r2SCAN gives Ga_Al in MAX-phase AlTi₂N (Ga doping level: 25%) a lattice constant a of 2.984 Å, a lattice constant c of 13.55 Å, a mean distance from the doped site to its 12 nearest neighbours of 2.877 Å and a change in volume per atom of -0.285 %. PBEsol predicts that Cl_S in sphalerite (zinc monosulfide) (1 of 16 replaced) has a lattice constant a of 5.402 Å, a mean distance from the doped site to its 4 nearest neighbours of 2.542 Å and a change in volume per atom of 2.485 %. PBEsol predicts that an isolated sheet of HfSe₂ (hafnium(IV) selenide) has a lattice constant a of 3.710 Å, a mean distance to the nearest neighbour of 2.655 Å, a height between the outermost atoms of 3.137 Å and a mean distance from Hf to its 6 nearest neighbours of 2.655 Å. PBEsol predicts that NiAs-type palladium monoantimonide has a lattice constant a of 4.086 Å and a lattice constant c of 5.580 Å. When PdSb (P63/mmc) is measured, a = 4.08 Å (NiAs type). r2SCAN gives Ga substituting for Sn in SnSi3 (Pmma) (12.5% Ga) a lattice constant a of 3.922 Å, a lattice constant b of 8.098 Å, a lattice constant c of 5.743 Å, a mean distance from the doped site to its 4 nearest neighbours of 2.525 Å and a change in volume per atom of -1.463 %. PBEsol predicts that Si_Ga in SrLaGaO₄ (strontium lanthanum gallate) (I4mm) (1 of 5 replaced) has a lattice constant a of 3.801 Å, a lattice constant c of 12.48 Å, a mean distance from the doped site to its 6 nearest neighbours of 1.824 Å and a change in volume per atom of -2.039 %. PBEsol predicts that ordered Si₀.₅Ge₀.₅ (P6₃/mmc) has a lattice constant a of 3.925 Å and a lattice constant c of 12.83 Å. PBE+D3(BJ) gives Sb₂STe₂ (P3m1) a lattice constant a of 4.138 Å and a lattice constant c of 28.77 Å. PBEsol predicts that TiHfCSi (Pmn2₁) has a lattice constant a of 3.040 Å, a lattice constant b of 6.955 Å, a lattice constant c of 5.096 Å, a density of 8.212 g/cm³, a mean distance to the nearest neighbour of 2.219 Å and a shortest distance between two atoms of 2.112 Å. PBEsol predicts that ordered Mg₀.₅Cd₀.₅S₀.₅Te₀.₅ (P3m1) has a lattice constant a of 4.324 Å, a lattice constant c of 7.050 Å, a density of 4.311 g/cm³, a mean distance to the nearest neighbour of 2.548 Å and a shortest distance between two atoms of 2.434 Å. PBEsol predicts that Cl_O in rutile titanium(IV) oxide (P4₂/mnm) (1 of 16 replaced) has a lattice constant a of 4.674 Å, a lattice constant c of 2.979 Å, a mean distance from the doped site to its 3 nearest neighbours of 2.369 Å and a change in volume per atom of 4.673 %. r2SCAN predicts that Si_Ga in a sheet of GaTeCl (1 of 12 replaced) has a lattice constant a of 4.116 Å, a lattice constant b of 5.934 Å, a height between the outermost atoms of 5.312 Å, a mean distance from the doped site to its nearest neighbour of 2.091 Å and a change in area per atom of 0.787 %.